compound & symmetry & case & method & remark & result \\
\hline
zinc-blende AlP & F-43m & Mo on Al's site, charge +1, 2 unpaired electrons, no free-carrier scattering, 1e20 defects/cm³ & HSE06 (partly with r²SCAN force constants) + T-matrix and Boltzmann transport & the same calculation in r2SCAN missed its lab check on dopants that give free carriers; the defect's scattering is probably a little low; leaves out scattering by the defect's spin or reorientation & phonon thermal conductivity degradation (T = 300 K) 55 %; additional thermal resistivity at 300 K 12 m K/kW \\
a single Ir adatom on Cu(111) under 3% of biaxial tension & - & - & transition-state theory on r²SCAN+rVV10 & not checked against measurements; functionals disagree on its spin; only a scale, as the barrier is under 3 kT & hopping rate per path in the easiest direction at 25 °C 7.1e+11 s⁻¹; hopping rate per path in the easiest direction at 100 °C 8.5e+11 s⁻¹; hopping rate per path in the easiest direction at 250 °C 1e+12 s⁻¹; hopping rate per path in the easiest direction at 400 °C 1.2e+12 s⁻¹ \\
the reaction Ni(acac)2* → Ni(acac)* + acac* on Al/Ni-terminated NiAl(110) precovered with 12.2 Al per nm² & - & 1.64 nm² cell, acac: acetylacetonate & harmonic transition-state theory on optB88-vdW//rev-vdW-DF2 & the same calculation in rev-vdW-DF2 missed its lab check on clean surfaces' barriers; an adsorbed state may be short-lived; the barrier may be far too high, as the path may not begin at the reactant's lowest pose; the saddle has no imaginary mode on a rigid slab; the saddle is mainly another motion than the bond's breaking; may be too fast, as any rise to the separated fragments isn't counted & base-10 logarithm of the forward reaction rate constant in s⁻¹ at 200 °C 9.2; base-10 logarithm of the forward reaction rate constant in s⁻¹ at 300 °C 10.1; base-10 logarithm of the forward reaction rate constant in s⁻¹ at 400 °C 10.8 \\
H-terminated Si(001)-(2×1) with nonrebonded SB steps & - & reaction SiH4(g) + H* → SiH3* + H2(g) (exchange with a surface group; the molecule's Si atom gives one of its own H atoms to the leaving group, and takes the surface's) at a surface Si atom at a step's edge, 4.73 nm² cell & transition-state theory on RPBE//r²SCAN+rVV10 & not checked against measurements; a lower path may exist & log10 of the number of barrier crossings per second per free site from the gas at 1 Torr, 400 °C -12.4; log10 of the number of barrier crossings per second per free site from the gas at 1 Torr, 600 °C -8.2; log10 of the number of barrier crossings per second per free site from the gas at 1 Torr, 800 °C -5.5; log10 of the number of barrier crossings per second per free site from the gas at 1 Torr, 1000 °C -3.6 \\
As_Si at the CoSi$_2$(111)/Ru(0001) coincidence interface (Si-terminated CoSi$_2$) & - & one solute atom per 0.86 nm², matched at 7:13 surface cells, rotated by 5.2°, Ru strained by 2% and 2% & DFT (PBEsol) & not checked against measurements; an idealized interface, with no sites tried inside the Ru & min E$_{seg}$ vs. substitutional solute in bulk CoSi$_2$ (E$_{seg}$ < 0: segregation favored) -0.23 eV \\
gaseous SiCl(CH3)3 & - & 10 Pa in 100 Pa of N2 & unimolecular rate theory on PBE0-D3(BJ) & the same calculation in ωB97M-V missed its lab check on main-group rates; faster routes may be missing & log10 of the summed rate of all one-step unimolecular decomposition pathways in s⁻¹ at 100 °C -28.3; log10 of the summed rate of all one-step unimolecular decomposition pathways in s⁻¹ at 200 °C -19.0; log10 of the summed rate of all one-step unimolecular decomposition pathways in s⁻¹ at 300 °C -13.3; log10 of the summed rate of all one-step unimolecular decomposition pathways in s⁻¹ at 400 °C -9.2; temperature at which the total single-step unimolecular decomposition rate constant reaches 0.01 s⁻¹ 660 °C \\
Ga$_{0.75}$Sc$_{0.25}$N (wurtzite), Lu content 4.17% of cation sites & - & stress-free, one quasi-random Ga34Sc12Lu2N48 cell, single domain & DFT (r2SCAN) & not checked against measurements & C11 288 GPa; C12 137 GPa; C13 118 GPa; C33 250 GPa; C44 78 GPa \\
Chevrel-phase Mo$_6$Se$_8$Tl & - & r2SCAN structure & r²SCAN with spin–orbit coupling + Boltzmann transport with a constant mean free path & the same calculation in r2SCAN missed its lab check & apparent carrier concentration from the magnitude of the mean Hall coefficient at 295 K 0.816 ×10²² cm⁻³; ratio of Hall mobility to mean free path (in nm) at 295 K 1.52 cm² V⁻¹ s⁻¹ \\
8-formula-unit SrHfO$_3$ perovskite supercell with 6 Ca substituted for Sr & - & one quasi-random cell, stress-free, space group P21/m, pseudocubic axes a ≤ b ≤ c, single domain at 0 K and fixed strain & DFT-LDA & not checked against measurements & dielectric constant along a between fields of ±1 MV/cm 35.4; P$_{ind}$ along a at 1 MV/cm 3.05 μC cm⁻²; a-axis stored energy density U at 1 MV/cm 1.52 J/cm³ \\
a free-standing (110) film of 8 cation layers cut from polar orthorhombic (Pca21) HfO2 & - & polar axis c, with 1 HCl taken up on each face per 36 Å² cell & r²SCAN+rVV10 & not checked against measurements; sensitive to the arrangement of H; the k-mesh can miss a band edge & mean electron affinity χ of the two faces, referenced to the bulk conduction band minimum 3.09 eV \\
amorphous InGaZnO4 & - & Ga atom (bonded to 5 O at 1.90 to 2.11 Å), defect-free, quenched sample 4 & LAK on r²SCAN geometries & such values missed their lab check; a learned potential made the glass & C_Q(⁷¹Ga) -10.4 MHz \\
gaseous In(OH)2 & - & name: dihydroxoindium & ωB97M-V without VV10//ωB97X-D3(BJ) & - & permanent electric dipole moment 3.65 D \\
gaseous Mg(NH2)(OiPr) & - & name: amido(isopropoxo)magnesium & ωB97M-V without VV10//ωB97X-D3(BJ) & - & permanent electric dipole moment 0.45 D \\
wet chemical oxidation of the In-As bond in InAs (cluster model In(OH)$_2$(H$_2$O)-AsH$_2$) by aqueous H$_2$O$_2$ & - & 3 further explicit waters, etchant at 1 mol/L, an alternative to the lowest path found, multistep oxidation & DLPNO-CCSD(T)/CBS//B3LYP-D4 plus ωB97M-V/SMD solvation & this method missed its lab check; the metal has fewer neighbors than in many solids, so may react far more easily than its film; the metal may hold too few waters; ωB97M-V's barriers on metals are below measured ones & Δ‡G at 25 °C (greatest increase from the reactants or any preceding local minimum) 100.7 kJ/mol \\
In–Hg pair (neutral atoms, isolated) & - & lowest electronic state found, relative to the separate atoms & scalar-relativistic PBE0 & not checked against measurements & interaction energy at a separation of 1.5 Å 40.38 eV; interaction energy at a separation of 1.6 Å 26.48 eV; interaction energy at a separation of 1.8 Å 11.32 eV; interaction energy at a separation of 2 Å 4.696 eV; interaction energy at a separation of 2.2 Å 1.785 eV; interaction energy at a separation of 2.4 Å 0.522 eV \\
Mo(CH2CHCH2)Cp(CO)2 adsorbed on Mo(110) precovered with 1.7 CH2CHCH2 per nm² & - & 1.75 nm² cell & optB88-vdW//rev-vdW-DF2 & the same calculation in rev-vdW-DF2 missed its lab check on clean surfaces; an adsorbed state may be short-lived & chemisorption or physisorption energy (negative if bound) -4.50 eV \\